Calculated properties

HSE06 on r²SCAN geometries predicts that a Ga atom (bonded to 5 O; 2.75 Å from the defect) at an O vacancy holding one H (charge -1; as H on metal; the missing O was bonded to 1 In, 1 Ga and 1 Zn; nearest metals In at 1.9 Å, Ga at 2.1 Å, Zn at 2.1 Å, Ga at 2.8 Å and Ga at 3.2 Å) in a-InGaZnO4 (remark: such values missed their lab check; a learned potential made the glass; it may ionize in a larger cell; metals trap two of the electrons, and in HSE06 such forms are almost never as stable as charge +1) has a quadrupole coupling C_Q of ⁷¹Ga of 19.5 MHz.